With transition-state theory on RPBE//r2SCAN+rVV10, we obtain for the reaction H* + H* → H2(g) (recombinative desorption) at neighbouring atoms of two dimers in one row (Ge-H and Ge-H) on otherwise clean Si(001)-2×1, with its top two layers of Ge (in-plane supercell area 2.36 nm²) (remark: r2SCAN+rVV10 missed its lab check on barriers; the reference surface relaxed to a lower form) a log10 of the rate constant of crossing the barrier in s⁻¹ (400 °C) of 4.8, a log10 of the rate constant of crossing the barrier in s⁻¹ (600 °C) of 6.8, a log10 of the rate constant of crossing the barrier in s⁻¹ (800 °C) of 8.0 and a log10 of the rate constant of crossing the barrier in s⁻¹ (1000 °C) of 8.9.

With transition-state theory on HSE06-D3(BJ)//r2SCAN+rVV10 with a ωB97M-V cluster correction, we obtain for the reaction SiH2Cl2(g) → SiH2Cl* + Cl* (dissociative adsorption) at the two atoms of one dimer (bare Si and bare Si) on otherwise Cl-covered Si(001)-2×1 (2.36 nm² cell) (remark: r2SCAN+rVV10 missed its lab check on barriers) a log10 of the rate constant of crossing the barrier in s⁻¹ (from the adsorbed state, 800 °C) of 11.2 and a log10 of the rate constant of crossing the barrier in s⁻¹ (from the adsorbed state, 1000 °C) of 11.3.

Calculations on the etch step (*O)3Si(NH2) + HF(g) + H2O(g) → (*O)3SiF + H2O(g) + NH3(g) (HF replacing NH2, with H2O as the proton's relay) on hydroxylated α-cristobalite SiO2(101) (4.9 OH/nm², single silanols) (A_cell = 1.63 nm²) with transition-state theory on RPBE//r2SCAN+rVV10 (remark: r2SCAN+rVV10 missed its lab check on barriers; the products lie above the transition state) yield a log10 of the rate constant of crossing the barrier in s⁻¹ (from the adsorbed state, 25 °C) of -3.1, a log10 of the rate constant of crossing the barrier in s⁻¹ (from the adsorbed state, 250 °C) of 3.0 and a log10 of the rate constant of crossing the barrier in s⁻¹ (from the adsorbed state, 600 °C) of 6.2.

Calculations on the reaction SiH2Cl2(g) → SiH2Cl* + Cl* (dissociative adsorption) at the two atoms of one dimer (bare Si and bare Si) on Si(001)-(2×1) with spectator H adatoms and a single C atom in the closest equivalent top-layer site without a direct bond to the reaction site (in-plane supercell area 2.36 nm²) with transition-state theory on r2SCAN+rVV10 (remark: this method missed its lab check on barriers) yield a log10 of the rate constant of crossing the barrier in s⁻¹ (from the adsorbed state, 800 °C) of 11.2 and a log10 of the rate constant of crossing the barrier in s⁻¹ (from the adsorbed state, 1000 °C) of 11.2.

With transition-state theory on r2SCAN+rVV10, we obtain for the reaction Cl* + H* → HCl(g) (recombinative desorption) with one atom from each of two neighbouring top atoms that aren't dimerised (GeH-Cl and GeH-H) on otherwise H-covered Ge(001)-2×1 (2.56 nm² cell) (remark: this method missed its lab check on barriers; a lower path may exist) a log10 of the rate constant of crossing the barrier in s⁻¹ (300 °C) of -3.1, a log10 of the rate constant of crossing the barrier in s⁻¹ (400 °C) of -0.7 and a log10 of the rate constant of crossing the barrier in s⁻¹ (500 °C) of 1.1.

With transition-state theory on ωB97M-V//r2SCAN+rVV10, we obtain for the reaction N-H* + Si(nPr)Cl3 → N-Si(nPr)Cl2* + HCl (first ligand exchange) on β-Si3N4(0001) with 6.0 NH2 and 6.0 NH per nm² (1.50 nm² cell) (remark: r2SCAN+rVV10 missed its lab check on barriers) a log10 of the rate constant of crossing the barrier in s⁻¹ (from the adsorbed state, 300 °C) of 7.0 and a log10 of the rate constant of crossing the barrier in s⁻¹ (from the adsorbed state, 400 °C) of 7.7.